Computed values

When hexagonal Cd2CoSn in P63/mmc is calculated with HSE06 hybrid DFT, the formation energy is 0.24 eV/atom.